First-principles data

Q: What does DFT-LDA give for defect chalcopyrite CdAl$_{2}$Te$_{4}$?
A: The energy of formation is -0.41 eV/atom.

Task: estimate the DFT (r2SCAN) result for In$_{2}$SbBi [#122].
Answer: energy of formation -0.16 eV/atom

Task: estimate the DFT (r2SCAN) result for BaAlBO3F2 [P63/m].
Answer: energy of formation -3.45 eV/atom

Task: estimate the PBEsol+D3(BJ) result for Sb$_{2}$S$_{2}$Se [#160].
Answer: energy of formation -0.44 eV/atom